DFT results

According to PET-OMat-S (machine-learned potential), tetragonal NiBa2P2 [No. 139] has a cell volume per atom of 31.7 Å³ per atom.